Simulation summary

formula  case  functional  remark  Bader charge of Hf (ground state) [e]  Bader charge of Hf (with the core hole, counting its charge) [e]  range of the initial-state Hf 4f7/2 shifts over the like atoms (highest less lowest) [eV]
amino-functionalized (001) facet of monoclinic-phase HfO₂, carrying 3.8 NH₂ bridges and 3.8 OH bridges per nm²  surface Hf atom (bonded to 5 O and N, and to O of the adsorbate; 1.2 Å below the adsorbate-free surface's top heavy atom; one of 2 alike) beside reacted HCOOH (split into CHO2 (on Hf) and H (on N)), areal coverage of 0.95 per square nanometer  r²SCAN on r²SCAN+rVV10 geometries  the surface is metastable, as it has a lower form; other products may be lower  2.62  2.76  0.20